crystal  symmetry  case  theory  remark  substitution energy [eV]
In4PAs3  Pm  Se substituting for P, 1/4 substitution  MS-B86bl  doubtful: it includes the strain energy of another functional's geometry  -0.18
Cs2Mo3As3  P-6m2  P substituting for As (site 2 of 2), 1/12 substitution  DFT-PBEsol  -  -0.21
chalcopyrite AgInS2  I-42d  Zr substituting for Ag, 1 in 10  DFT (LDA)  doubtful: it includes the strain energy of another functional's geometry  -0.05
Y2NiAl4Si2  C2/m  Pd substituting for Ni, 1/4 substitution  DFT-PBEsol  -  -0.25
MgHg3ZnTe5  Cm  Se substituting for Te (site 3 of 5), 1/15 substitution  r2SCAN+D3(BJ)-ATM+SOC  doubtful: it includes the strain energy of another functional's geometry  -0.10
Hf6C  P-31m  Ge substituting for C, 1 in 4  DFT-PBEsol  -  2.75
Rb4CdP2  R-3m  Si substituting for P, 1/8 substitution  hybrid DFT (HSE06)  -  2.11
M-type LuTaO4  C2/c  P substituting for O (3-fold site), 1 in 16  DFT (LDA)  doubtful: it includes the strain energy of another functional's geometry  8.25
IrInO4  P21/c  N substituting for O (next to 2 In and 1 Ir), 1 in 16  MACE-MPA-0 (machine-learned potential)  -  3.82
NbWIr3Co3  Amm2  Ru substituting for Ir (site 1 of 2), 1 in 12  SOGGA  doubtful: it includes the strain energy of another functional's geometry  0.45
Mo2V2S3Se5  Pm  Ta substituting for vanadium (site 2 of 2), 1/4 substitution  r2SCAN+D3(BJ)-ATM  -  -0.44
Sr2MgPt2Sn3  Cm  Bi substituting for Sn (site 3 of 3), 1/12 substitution  DFT-PBEsol  -  0.50
half-Heusler TiPtGe  -  Re substituting for Ge, 1/8 substitution  DFT (r2SCAN)  -  4.76
BeHfSi  P63/mmc  Sn substituting for Si, 1 in 24  AM05  doubtful: it includes the strain energy of another functional's geometry  2.09
monoclinic MgWO4  -  Ir substituting for W, 1/8 substitution  DFT-PBEsol  -  7.18
Cu3Sn  P63/mmc  Ga substituting for Cu, 1/18 substitution  SG4  doubtful: it includes the strain energy of another functional's geometry  0.31
TiSe3  P21/m  P substituting for Se (site 3 of 3), 1/24 substitution  DFT (LDA)  doubtful: it includes the strain energy of another functional's geometry  1.39
Fe2B  I4/mcm  Pd substituting for Fe, 1/16 substitution  DFT (r2SCAN)  doubtful  0.79
Ba3Ru2NiO9  P-3m1  Mn substituting for Ru, 1/4 substitution  DFT-PBEsol  not the ground state  -1.97
TiCo2Ni3Al4  P4mm  Ge substituting for Al (site 3 of 4), 1/16 substitution  hybrid DFT (HSE06)  -  0.99
β-PdCu  -  Zr substituting for Cu, 1/16 substitution  DFT (r2SCAN)  -  -2.87
Pt7Sn  Fm-3m  Pd substituting for Pt (next to 12 Pt), 1/28 substitution  DFT-PBEsol  -  -0.08
WAl12  Im-3  Ti substituting for W, 1 in 4  DFT-PBEsol  -  0.23
CdHg3Te4  Amm2  Bi substituting for Hg (site 1 of 2), 1/12 substitution  hybrid DFT (HSE06)  doubtful: it includes the strain energy of another functional's geometry  1.45